Simulation summary

PW91 predicts that ZrNbC$_{2}$ (P$\bar{6}$m2, No. 187) has a computed band gap of 0.00 eV.
Measurements on ZnS (P63mc) find a band gap of 3.85 eV (4H). WC predicts that 4H-zinc(II) sulfide (P6$_{3}$mc, No. 186) (P63mc configuration 2 prior to optimization) has a computed band gap of 2.09 eV.